Computed values

When the point defect Cu(La) in hexagonal lanthanum(III) oxide (P-3m1) (total spin moment of 1 μB in the +1 charge state and 0 μB in the 0 charge state) is calculated with HISS (remark: it has rearranged away from the named sites; the same atoms are lower as another defect; such values missed their lab check), the PL band width W(0 K) for electron capture by the +1 state is 0.48 eV.
We ran HISS on P(C)–C(i) in 4H-carborundum (at the h site of C, total magnetic moment 0 μ_B for q = +3 and 1 μ_B for q = +2, metastable configuration for q = +2) (remark: it has rearranged away from the named sites; the pair isn't bound at some charges; such values missed their lab check) and found that its PL band width W(0 K) for electron capture by the +3 state is 0.39 eV and its FWHM at 0 K of the luminescence from hole capture by a centre of charge +2 is 0.55 eV.
We ran HSE on Ti(Si)–V(N) in β-trisilicon tetranitride (P6_3/m) (nitrogen site having 3 silicon neighbours, mean distance 1.73 Å, excess of spin-up over spin-down worth 0 μB at charge +1 and 1 μB at charge 0) (remark: such values missed their lab check) and found that its PL band width W(0 K) for electron capture by the +1 state is 0.55 eV and its FWHM at 0 K of the luminescence from hole capture by a centre of charge 0 is 0.55 eV.
We ran DD-r2SCAN on N(O)–V(O) in alpha-aluminium oxide (R-3c) (total spin moment of 0 μB in the +1 charge state and 1 μB in the 0 charge state) (remark: such values missed their lab check) and found that its PL band width W(0 K) for electron capture by the +1 state is 0.76 eV and its FWHM at 0 K of the luminescence from hole capture by a centre of charge 0 is 0.76 eV.
When the point defect F(O) in rutile titania (P4_2/mnm) (total spin moment of 0 μB in the +1 charge state and 1 μB in the 0 charge state) is calculated with HSE (remark: depends on the cell's size; the host also self-traps holes; such values missed their lab check), the FWHM at 0 K of the luminescence from hole capture by a centre of charge 0 is 0.50 eV.
When F(O)–H(i) in HfZrO4 (hafnium zirconate) (Pc) (O site, 1 Hf + 2 Zr neighbours at a mean 2.11 Å, net moment 1 μB at charge +1 and 0 μB at charge 0, metastable form at charge 0) is calculated with HISS (remark: one charge is never the lowest (negative U); the host also self-traps holes; such values missed their lab check), the FWHM at 0 K of the luminescence from hole capture by a centre of charge 0 is 0.50 eV.
We ran HISS on the point defect C(O) in baddeleyite (zirconium oxide) (oxygen site having 3 zirconium neighbours, mean distance 2.09 Å, excess of spin-up over spin-down worth 2 μB at charge +2 and 1 μB at charge +1, charge +1 relaxed to a metastable form) (remark: one charge is never the lowest (negative U); the spin is unsure; the host also self-traps holes; such values missed their lab check) and found that its FWHM at 0 K of the luminescence from hole capture by a centre of charge +1 is 0.59 eV.
When Co on Ti's site in tetragonal SrTiO3 (I4/mcm) (net spin 4 μB at charge -1 and 3 μB at charge -2) is calculated with HISS (remark: depends on the cell's size; may include a distortion of the host itself; such values missed their lab check), the PL band width W(0 K) for electron capture by the -1 state is 0.57 eV and the FWHM at 0 K of the luminescence from hole capture by a centre of charge -2 is 0.53 eV.
We ran HSE on the point defect Co(Hf) in HfSiO4 (hafnium orthosilicate) (I4_1/amd) (total spin moment of 5 μB in the 0 charge state and 4 μB in the -1 charge state) (remark: such values missed their lab check) and found that its PL band width W(0 K) for electron capture by the 0 state is 0.60 eV.
When Ca on Ga's site next to a vacancy of Ga in β-Ga2O3 (C2/m) (on the Ga site with 4 O neighbours at a mean 1.84 Å and the Ga site with 6 O neighbours at a mean 2.00 Å, net spin 1 μB at charge -1 and 0 μB at charge -2) is calculated with HISS (remark: one charge is never the lowest (negative U); the host also self-traps holes; such values missed their lab check), the FWHM at 0 K of the luminescence from hole capture by a centre of charge -2 is 0.62 eV.
We ran DD-r2SCAN on the point defect V(Be) in wurtzite beryllia (P6_3mc) (total spin moment of 1 μB in the -1 charge state and 0 μB in the -2 charge state) (remark: such values missed their lab check) and found that its PL band width W(0 K) for electron capture by the -1 state is 0.98 eV and its FWHM at 0 K of the luminescence from hole capture by a centre of charge -2 is 0.86 eV.
When the point defect Sb(N) in AlN (aluminium nitride) (total spin moment of 2 μB in the +2 charge state and 1 μB in the +1 charge state) is calculated with HSE (remark: the spin is unsure; such values missed their lab check), the PL band width W(0 K) for electron capture by the +2 state is 0.50 eV and the FWHM at 0 K of the luminescence from hole capture by a centre of charge +1 is 0.48 eV.
We ran HSE on F on O's site next to a vacancy of O in alpha-quartz SiO2 (P3221) (net spin 1 μB at charge 0 and 0 μB at charge -1, in a metastable form at charge -1) (remark: such values missed their lab check) and found that its FWHM at 0 K of the luminescence from hole capture by a centre of charge -1 is 0.67 eV.
We ran HSE on Zn(Si)–Cr(i) in Si (elemental silicon) (total spin moment of 3 μB in the +1 charge state and 4 μB in the 0 charge state) (remark: such values missed their lab check) and found that its PL band width W(0 K) for electron capture by the +1 state is 0.09 eV and its FWHM at 0 K of the luminescence from hole capture by a centre of charge 0 is 0.11 eV.
We ran DD-r2SCAN on the point defect Bi(Y) in cubic yttrium(III) oxide (yttrium site having 6 oxygen neighbours, mean distance 2.28 Å, excess of spin-up over spin-down worth 0 μB at charge +2 and 1 μB at charge +1) (remark: one charge is never the lowest (negative U); the host also self-traps holes; such values missed their lab check) and found that its FWHM at 0 K of the luminescence from hole capture by a centre of charge +1 is 0.64 eV.
We ran HISS on O(N)–V(N) in GaN (gallium(III) nitride) (total spin moment of 1 μB in the +1 charge state and 0 μB in the 0 charge state) (remark: such values missed their lab check) and found that its FWHM at 0 K of the luminescence from hole capture by a centre of charge 0 is 0.42 eV.
We ran HISS on the point defect Ag(C) in cubic diamond (carbon) (total spin moment of 1 μB in the +2 charge state and 2 μB in the +1 charge state) (remark: the spin is unsure; such values missed their lab check) and found that its PL band width W(0 K) for electron capture by the +2 state is 0.18 eV.
We ran DD-r2SCAN on the point defect Rh(i) in GaAs (gallium(III) arsenide) (total spin moment of 2 μB in the +1 charge state and 1 μB in the 0 charge state) (remark: such values missed their lab check) and found that its PL band width W(0 K) for electron capture by the +1 state is 0.08 eV and its FWHM at 0 K of the luminescence from hole capture by a centre of charge 0 is 0.13 eV.
When V(O)–H(i) in monoclinic hafnium dioxide (oxygen site having 3 hafnium neighbours, mean distance 2.08 Å, excess of spin-up over spin-down worth 0 μB at charge +1 and 1 μB at charge 0) is calculated with HISS (remark: one charge is never the lowest (negative U); the host also self-traps holes; such values missed their lab check), the FWHM at 0 K of the luminescence from hole capture by a centre of charge 0 is 0.53 eV.
We ran DD-r2SCAN on Mg(Zn)–Zn(Ga) in InGaZnO4 (indium gallium zinc oxide) (P2/m) (cation-ordered cell, M = 1 μB at charge 0, M = 0 μB at charge -1) (remark: such values missed their lab check) and found that its PL band width W(0 K) for electron capture by the 0 state is 0.52 eV.